DFT results

We ran DFT-r2SCAN on the (11-26) surface of Cd4ZnTe5 (R3m) and found that its surface energy σ is 0.40 J/m2.
We ran r2SCAN+rVV10 on AgHg8Zn3Se12 (P1) and found that its volume is 26.8 A^3/atom.
We ran r2SCAN+rVV10 on HgCdTeSe (R3m) and found that its bulk modulus is 48 GPa.
We ran DFT-r2SCAN on Ba2SrTeO6 (C2/m) and found that its total magnetic moment per atom is 0.00 μB per atom.
When Cd3Zn2TeSe4 (Imm2) is calculated with r2SCAN+rVV10, the bulk modulus is 55 GPa.
We ran r2SCAN+U on alpha-ZnMoO4 and found that its calculated density is 4.34 g/cm³ and its energy above the lowest-energy combination of other phases is 7 meV/atom. In experiments on it, the density is 4.34 g/cm³.
When AgPd2PtS4(101) (P42/m) is calculated with DFT-r2SCAN, the surface energy σ is 0.77 J/m2.
When Er2ZnS4 (Pnma) is calculated with r2SCAN+rVV10 (remark: 4f moments left out), the total magnetic moment per atom is 0.00 μB per atom.
When CeHf3O8 (P-1) is calculated with DFT-r2SCAN, the total magnetic moment per atom is 0.00 μB per atom.
We ran r2SCAN+rVV10 on Cu2In2Te3S (C2) and found that its total magnetic moment per atom is 0.00 μB per atom.
We ran r2SCAN+rVV10 on Gd3Pd4Si4(105) (Immm) and found that its surface energy σ is 1.61 J/m2.
When TiGeSi(010) (Cmcm) (sites: 1) is calculated with RPA, on RPBE's structures, the adsorption energy ΔE_ads of F at the random-phase approximation (RPA) level is -0.49 eV.
We ran DFT-r2SCAN on MgFe48Sn15 (Fmm2) and found that its shear modulus is 51 GPa and its modulus of elasticity in tension is 135 GPa.
We ran DFT-HSE06 on Zr7GeO16 (P1) and found that its theoretical E_g is 5.34 eV.
When Ca3Bi2Te6 (R-3m) (compare: mixture) is calculated with DFT-PBEsol, the GGA-PBEsol bandgap E_g is 0.74 eV.
We ran HSE06, as a correction to r2SCAN+rVV10 on CdSiP2 chalcopyrite(110) and found that its ionization energy I from DFT-HSE06 is 5.81 eV and its depth of the HSE06 conduction band edge below the vacuum level at the most stable surface is 3.83 eV.